First-principles data

Tl3TaSe4 (I-43m) by HSE06 -> calculated band gap 2.94 eV
Rh2SnTe2 (P63/mmc) by r²SCAN+rVV10 -> volume 22.0 Å³ per atom